Calculated properties

Crystal; Symmetry; Theory; Density of states within about 0.4 eV of the Fermi level [states/eV per atom]
cubic MgRuNiAl; F-43m; DFT-PBEsol; 0.457